La2FeIr4Pb3 [P-4m2] was studied in PBEsol+SOC, where its magnetic moment per atom equals 0.29 μB per atom.
Within DFT (r2SCAN), PbSe [Cmcm] (remark: doubtful: it includes the strain energy of another functional's geometry) is found to have a formation energy of -0.66 eV atom⁻¹. When PbSe (Fm-3m) is measured, the formation enthalpy is -99.5 kJ/mol (298.15 K, recalculated from 473-573 K data, electrochemical cell).
Within DFT (r2SCAN), Cs3KRb2Te6 [Imm2] is found to have an electron effective mass of 0.32 m_0.
Within vdW-DF, Ni3Pd2Co2 [No. 12] is found to have a DOS within ~0.2 eV of E_F of 1.028 states/eV per atom, a spin polarization near E_F of -75.51 % and a highest spin moment of any atom of 1.808 μ_B.